Computed values

Zr2InAl [I-4m2], (100) surface, 8.3 Å film by r2SCAN meta-GGA → surface energy σ 1.67 J/m2
monoclinic Nb2HfC2 [C2/m], W-for-Nb substitution, 1-in-14 replacement by HISS → electronic density of states near the Fermi level (within about 0.4 eV) 0.219 states/eV per atom
orthorhombic PtS2 [Pbca], isolated sheet, 1 monolayer by sX-LDA → theoretical direct band gap 2.737 eV
hexagonal NbSe2 [P63/mmc], Pt-for-Nb substitution (site 2 of 2), 1-in-16 replacement by rVV10 → electronic density of states near the Fermi level (within about 0.4 eV) 0.557 states/eV per atom
monoclinic Ir2Ti [C2/m] by r2SCAN meta-GGA → electronic density of states near the Fermi level (within about 0.4 eV) 0.563 states/eV per atom
Hg4BeTe5, film, in (010) orientation,, with a thickness of about 9 Å, orientation given in the ordered crystal's own axes by WC → CBM depth below vacuum 4.00 eV
rhombohedral LuFrSe2 [R-3m], (11-20)-oriented surface, 6.2 Å thick film by r2SCAN+rVV10 → CBM depth below vacuum 2.21 eV
monoclinic Ni3PdCo [Cm], (010)-oriented surface, 7.6 Å thick film by r2SCAN meta-GGA → average nearest-neighbor distance ⟨d_NN⟩ 2.390 Å, separation of the film's two opposite outermost atomic planes 6.578 Å, shortest interatomic distance 2.343 Å
RaO [Fm-3m], Y substituting for Ra, 1 in 16 by r2SCAN meta-GGA (remark: doubtful) → substitutional energy -0.96 eV
HfCrRuAl [F-43m], (110) surface, 6.6 Å film by mBEEF → highest spin magnetic moment among all atomic sites 3.648 Bohr magnetons
Y5Ge3 [P63/mcm], Mg substituting for Ge, 1 in 12 by r2SCAN meta-GGA → electronic density of states near the Fermi level (within about 0.4 eV) 0.623 states/eV per atom
CrFe2GaC [P4/mmm], neutral Ga-on-Fe antisite, 30-atom cell by r2SCAN+rVV10 → electronic density of states near the Fermi level (within about 0.4 eV) 0.617 states/eV per atom, spin polarisation in the vicinity of the Fermi level -28.46 %, net spin magnetisation per cell 34.15 Bohr magnetons, highest spin magnetic moment among all atomic sites 2.227 Bohr magnetons
monoclinic NbLa2LiO6 [P21/c], (010)-oriented surface, 8.6 Å thick film by HSE06 hybrid DFT → surface energy σ 0.97 J/m2
monoclinic AlSbSe4 [C2/m], neutral Sb-on-Se antisite (next to 1 Al and 2 Sb), 36-atom supercell by rVV10 → electronic density of states near the Fermi level (within about 0.4 eV) 0.365 states/eV per atom
tetragonal Ba4SbTe2Br [I4/mmm], (100)-oriented surface, 13.8 Å thick film by DFT (PBEsol) → CBM depth below vacuum 2.70 eV
monoclinic SnIn6Ag2 [Cm], neutral C at an interstitial site, 27-atom supercell by r2SCAN meta-GGA → greatest distance moved by any host atom 0.500 Å